Computed values

At the RPBE on rescaled r2SCAN geometries level, brittle cleavage along a (111) sheet of Ca solutes occupying Ir lattice sites in iridium (Ir) [#225] (Ca areal density 3.91 nm⁻², i.e. 1 per 4 in-plane primitive cells, uncharged cell, interlayer spacing 2.22 Å at the cut) (remark: not checked against measurements) shows an energy per unit cross-sectional area to cleave into two relaxed surfaces of 2.90 J m-2. At the harmonic transition-state theory on r2SCAN+rVV10//rev-vdW-DF2 level, CCHCHCC* dissociation into CCHCHC* and C* on the Al/Ru-terminated RuAl(110) surface (remark: the same calculation in rev-vdW-DF2 missed its lab check on barriers; the slab's lower magnetic state isn't used) shows a 200 °C forward rate constant, log10(k/s⁻¹) of 1.7, a 300 °C forward rate constant, log10(k/s⁻¹) of 3.7, a 400 °C forward rate constant, log10(k/s⁻¹) of 5.1 and a log10 kb (s⁻¹ per site, unit coverages) at 300 °C of 0.6. According to r2SCAN ΔSCF on r2SCAN+rVV10 geometries, a C atom (in C5H7O2; bonded to H and 2 C) of reacted acetylacetone (enol) (split into C5H7O2 (on Si) and H (on Si)) on adsorbate-free Si(111) (2×2) surface with adatoms and rest atoms (adsorption density 0.65 nm⁻²) (remark: the real surface's full reconstruction is left out; other products may be lower; less sure, as electrons probably drifted into a level that the hole pulls down) has an EB(C 1s) (adsorbate-free surface E_vac = 0, calibrated to one experimental line) of 289.73 eV. At the r2SCAN+rVV10 level, a shorted capacitor of polar (Pca21) Hf0.5Zr0.5O2 (001) between O-ended RuO2(100) electrodes (8 cation planes thick, ordered alloy, rutile RuO2 strained to fit the film, abrupt single-domain model, polarization counted from cubic fluorite, with 1/2 O removed and 1/2 F added for each outermost cation at its top interface, polarized toward the top interface) (remark: not checked against measurements; an electrode reconstructed) shows a Pz(mid-film structure) − Pz(cubic fluorite) at zero field of 38.9 μC/cm², an electric displacement field (D) at the film midplane of 35.2 μC/cm² and an out-of-plane strain at the film centre with respect to bulk constrained to the same in-plane lattice of 0.3 %. According to DD-PBE0 on HSE06 geometries, La on Zr's site next to N on O's site in HfZrO4 [Pc] (polar orthorhombic phase, Hf and Zr in alternate (001) planes, charge +1, spin 1/2, on the O site with 2 Hf and 2 Zr at a mean 2.19 Å, about C1 symmetry, nucleus: La with 7 O at 2.26 to 2.73 Å and 1 N at 2.67 Å, part of the defect, 2.67 Å from the atom with the most spin) has a net spin within the atom's Voronoi cell of 0.003 electrons. At the r2SCAN+rVV10 level, the polar Pca2₁ phase of ZrO2 with 6.25 cat.% La and 6.25 cat.% Ta ((001)-oriented film at -2% epitaxial strain, biaxial, one Zr28La2Ta2O64 special quasirandom structure, uniform switching through the t-phase) (remark: not checked against measurements) shows an activation barrier for ferroelectric switching of 29.5 meV per formula unit, a ΔE between final and initial polarization states, E_final − E_initial, with dopants kept on their original sites of -7.1 meV per formula unit and a spontaneous polarization Ps (half the switched charge along c) of 57.2 μC/cm². At the rev-vdW-DF2 level, Al(N(CH3)2)3 adsorbed on Al/Sc-terminated Al3Sc(111) precovered with 5.4 I per nm² (in-plane cell area 2.03 nm²) (remark: this method missed its lab check on clean surfaces; the surface itself rearranges; it binds differently on the clean surface) shows a ΔΔE_ads vs. clean surface (positive = weaker binding) of 1.18 eV. According to HSE06 ΔSCF on r2SCAN geometries, a Ga atom (neighbours O at 1.85, 1.85, 2.03 and 2.12 Å; H at 1.66 Å; nearest metal In at 3.04 Å; 1.66 Å from the defect) at an O vacancy holding two H (charge +2; as one H on metal and a hydroxyl; the missing O was bonded to 3 In and 1 Ga; nearest metals Ga at 1.8 Å, In at 2.2 Å, In at 2.5 Å, In at 2.8 Å and In at 3.6 Å) in amorphous In-Ga-Zn-O (In:Ga:Zn = 10:1:1) (remark: not checked against measurements; a learned potential made the glass; includes a lasting rearrangement of the glass; without the cell's charged background, about 0.2 eV higher per unit of positive charge) has a Ga 2p core-level binding energy shift relative to the Ga average in the defect-free film of 0.09 eV.